{"formula": "tetragonal CdAsP", "sg": "P43212", "xc": "HSE06", "calculated band gap E_g [eV]": 2.0}
{"formula": "monoclinic Pb2Ti3O8", "sg": "C2/m", "case": "start: r²SCAN", "xc": "GW (G₀W₀@r2SCAN)", "calculated band gap E_g [eV]": 3.2}
{"formula": "NdVO4", "sg": "I41/amd", "xc": "HSE06", "remark": "4f levels left out", "calculated band gap E_g [eV]": 4.6, "expt.": "optical gap 3.72 eV (zircon, single crystal, 298 K, direct, from Urbach-edge fit, optical absorption)"}
{"formula": "Mg2Zr5O12", "sg": "P-1", "xc": "G0W0 with spin-orbit coupling", "calculated band gap E_g [eV]": 6.3}
{"formula": "Ag8Hg4NiGe3O16", "sg": "P1", "xc": "r2SCAN", "calculated band gap E_g [eV]": 0.2}
{"formula": "orthorhombic ordered Sr5.75Ca0.25HfO8", "sg": "Cmmm", "xc": "HSE06", "calculated band gap E_g [eV]": 5.2}
{"formula": "orthorhombic NaCdAsO4", "sg": "Pnma", "xc": "HSE06", "calculated band gap E_g [eV]": 4.1}
{"formula": "monoclinic AgCd2InS4", "sg": "Cm", "xc": "r2SCAN+rVV10", "calculated band gap E_g [eV]": 0.6}
{"formula": "monoclinic Ba2LaTaO6", "sg": "C2/m", "xc": "HSE06", "calculated band gap E_g [eV]": 5.1}
{"formula": "monoclinic MgIrO4", "sg": "P2/c", "xc": "HSE06", "calculated band gap E_g [eV]": 1.7}
{"formula": "CoRh2O4", "sg": "Fd-3m", "xc": "r2SCAN", "calculated band gap E_g [eV]": 1.0}
{"formula": "monoclinic potassium tetraamidozincate", "sg": "P21/c", "xc": "r2SCAN", "calculated band gap E_g [eV]": 2.8}